formula & case & functional & remark & result \\
\hline
amorphous SiO₂ film surface with an areal OH density of 4.1/nm² & bis(ethylcyclopentadienyl)ruthenium adsorbed on a full inhibitor layer of phenylphosphonic acid (bound by PhPO3H2 + OH* → PC6H6O3* + H2O; 3.4 per nm²), supercell area of 1.45 nm² & transition-state theory on optB88-vdW//r2SCAN+rVV10 & not checked against measurements; one patch of a glass that a learned potential made; the slab has a lower form; with estimated vibrations & Arrhenius E_des for intact molecular desorption at 250 °C 0.76 eV; log10 of the molecular desorption rate constant in s⁻¹ at 150 °C 9.1; log10 of the molecular desorption rate constant in s⁻¹ at 250 °C 10.9; log10 of the molecular desorption rate constant in s⁻¹ at 350 °C 12.1 \\
Cl-covered m-HfO₂(1̄11) (terminal: 2.3 nm⁻², bridging: 6.9 nm⁻²) & (cyclopentadienyl)tris(dimethylamido)hafnium adsorbed, supercell area of 1.31 nm² & transition-state theory on optB88-vdW//r2SCAN+rVV10 & not checked against measurements; includes the strain of a crowded layer & Arrhenius E_des for intact molecular desorption at 250 °C 0.83 eV; log10 of the molecular desorption rate constant in s⁻¹ at 150 °C 9.0; log10 of the molecular desorption rate constant in s⁻¹ at 250 °C 10.9; log10 of the molecular desorption rate constant in s⁻¹ at 350 °C 12.2; log10 of the molecular desorption rate constant in s⁻¹ at 450 °C 13.1 \\
bare Ru(0001) & RuO4 adsorbed on a full inhibitor layer of butyltrihydroxysilane (bound by Si(nBu)(OH)3 → SiC4H11O3* + ½ H2; 5.1 per nm²), 1.57 nm² cell & transition-state theory on rev-vdW-DF2//r2SCAN+rVV10 & not checked against measurements; the adsorbed precursor is ionized, so this holds only at about one per cell; with estimated vibrations & Arrhenius E_des for intact molecular desorption at 250 °C 0.64 eV; log10 of the molecular desorption rate constant in s⁻¹ at 150 °C 7.8; log10 of the molecular desorption rate constant in s⁻¹ at 250 °C 9.2; log10 of the molecular desorption rate constant in s⁻¹ at 350 °C 10.2 \\
bare TiN(100) & bis(ethylcyclopentadienyl)ruthenium adsorbed on a full inhibitor layer of phenylphosphonic acid (bound by PhPO3H2 → PC6H6O3* + ½ H2; 4.5 per nm²), 1.78 nm² cell & transition-state theory on rev-vdW-DF2//r2SCAN+rVV10 & not checked against measurements; its electronic state is in doubt; with estimated vibrations & Arrhenius E_des for intact molecular desorption at 250 °C 0.56 eV; log10 of the molecular desorption rate constant in s⁻¹ at 150 °C 11.5; log10 of the molecular desorption rate constant in s⁻¹ at 250 °C 12.8 \\
pristine W(110) & dichlorobis(cyclopentadienyl)hafnium adsorbed on a full inhibitor layer of butanethiol (bound by BuSH → C4H9S* + ½ H2; 6.1 per nm²), less one molecule per cell,, supercell area of 1.48 nm² & transition-state theory on r2SCAN+rVV10 & not checked against measurements; the reference layer relaxed to a lower form; with estimated vibrations & Arrhenius E_des for intact molecular desorption at 250 °C 0.52 eV; log10 of the desorption prefactor of the molecularly adsorbed species in s⁻¹ at 250 °C 17.6; log10 of the molecular desorption rate constant in s⁻¹ at 150 °C 11.5; log10 of the molecular desorption rate constant in s⁻¹ at 250 °C 12.7 \\
amorphous Al2O3 with 7.2 OH per nm² & MoO2Cl2 adsorbed on a full inhibitor layer of butylsilane (bound by SiH3(nBu) + H* → SiC4H11* + H2; 2.7 per nm²), 1.11 nm² cell & transition-state theory on optB88-vdW//r2SCAN+rVV10 & not checked against measurements; one patch of a glass that a learned potential made; the slab has a lower form; with estimated vibrations & Arrhenius E_des for intact molecular desorption at 400 °C 0.83 eV; log10 of the molecular desorption rate constant in s⁻¹ at 250 °C 10.2; log10 of the molecular desorption rate constant in s⁻¹ at 400 °C 12.0; log10 of the molecular desorption rate constant in s⁻¹ at 550 °C 13.1 \\